DFT results

At the MACE-MPA-0 (machine-learned potential) level, MnNi2Al5 [I4/mmm] shows a Hill-averaged shear modulus G_H of 59.20 GPa, a polycrystalline Young's modulus (Hill) of 151.3 GPa, a C11 of 194.7 GPa, a C12 of 54.13 GPa, a C13 of 93.69 GPa and a C33 of 149.9 GPa.
According to MACE-MPA-0 (machine-learned potential), MgSb4O8 [#2] has a Hill-averaged shear modulus G_H of 32.68 GPa, a polycrystalline Young's modulus (Hill) of 85.68 GPa, a Poisson's ratio from the Hill-averaged bulk and shear moduli of 0.311, a polycrystalline longitudinal sound velocity of 4.673 km/s, an aggregate shear-wave velocity V_S of 2.449 km/s and an elastic-constant Debye temperature T_D of 330.8 K.
At the MACE-MPA-0 (machine-learned potential) level, Sc2TiPd [P4/mmm] shows a Hill-averaged shear modulus G_H of 21.19 GPa, a polycrystalline Young's modulus (Hill) of 58.41 GPa, a C11 of 110.8 GPa, a C12 of 58.97 GPa, a C13 of 74.99 GPa and a C33 of 83.03 GPa.
At the PET-OMat-S (machine-learned potential) level, MnCo2Al5 [#139] shows a Hill-averaged shear modulus G_H of 78.54 GPa, a polycrystalline Young's modulus (Hill) of 196.1 GPa, a C11 of 223.8 GPa, a C12 of 78.62 GPa, a C13 of 91.09 GPa and a C33 of 198.6 GPa.
At the PET-OMAD-S (machine-learned potential) level, RhAuCu4 [#47] shows a Hill-averaged shear modulus G_H of 46.58 GPa, a polycrystalline Young's modulus (Hill) of 128.2 GPa, a Poisson's ratio from the Hill-averaged bulk and shear moduli of 0.376, a polycrystalline longitudinal sound velocity of 4.407 km/s, an aggregate shear-wave velocity V_S of 1.965 km/s and an elastic-constant Debye temperature T_D of 282.9 K.
At the PET-OMat-S (machine-learned potential) level, CdZn3SSe3 [#8] shows a Hill-averaged shear modulus G_H of 24.67 GPa, a polycrystalline Young's modulus (Hill) of 64.33 GPa, a Poisson's ratio from the Hill-averaged bulk and shear moduli of 0.304, a polycrystalline longitudinal sound velocity of 4.202 km/s, an aggregate shear-wave velocity V_S of 2.229 km/s and an elastic-constant Debye temperature T_D of 256.6 K.
At the SevenNet-0 (machine-learned potential) level, MoRuCo2 [#139] (remark: doubtful: it relaxed to a cell whose proportions differ from the given one's by over 8%) shows a Hill-averaged shear modulus G_H of 53.91 GPa, a polycrystalline Young's modulus (Hill) of 151.9 GPa, a C11 of 312.6 GPa, a C12 of 241.8 GPa, a C13 of 264.8 GPa and a C33 of 333.7 GPa.
At the r²SCAN level, GaAlPSb [P3m1] shows a Hill-averaged shear modulus G_H of 38.35 GPa, a polycrystalline Young's modulus (Hill) of 96.09 GPa, a C11 of 115.7 GPa, a C12 of 40.15 GPa, a C13 of 29.41 GPa and a C33 of 156.0 GPa.
At the PET-OMat-S (machine-learned potential) level, Na2CdSTe [P3m1] shows a Hill-averaged shear modulus G_H of 11.83 GPa, a polycrystalline Young's modulus (Hill) of 30.68 GPa, a C11 of 50.27 GPa, a C12 of 24.78 GPa, a C13 of 14.04 GPa and a C33 of 31.43 GPa.
According to MACE-MPA-0 (machine-learned potential), PtNi3Ge2Si2 [#6] has a Hill-averaged shear modulus G_H of 63.89 GPa, a polycrystalline Young's modulus (Hill) of 167.5 GPa, a Poisson's ratio from the Hill-averaged bulk and shear moduli of 0.311, a polycrystalline longitudinal sound velocity of 5.176 km/s, an aggregate shear-wave velocity V_S of 2.713 km/s and an elastic-constant Debye temperature T_D of 377.6 K.
According to PET-OMat-S (machine-learned potential), Hf2IrPtCu2Al2 [P-4m2] has a Hill-averaged shear modulus G_H of 20.74 GPa, a polycrystalline Young's modulus (Hill) of 59.75 GPa, a C11 of 209.9 GPa, a C12 of 130.1 GPa, a C13 of 160.0 GPa and a C33 of 180.2 GPa.
At the PET-OMAD-S (machine-learned potential) level, ZrZn2Sb [#119] shows a Hill-averaged shear modulus G_H of 58.21 GPa, a polycrystalline Young's modulus (Hill) of 145.8 GPa, a C11 of 146.2 GPa, a C12 of 86.56 GPa, a C13 of 60.17 GPa and a C33 of 177.2 GPa.